{"formula": "HfSi", "sg": "#65", "expt.": "HfSi (Pnma): formation enthalpy -34 kcal/mol (298 K, listed as formation energy)", "xc": "r2SCAN", "E_f [eV atom⁻¹]": -0.45}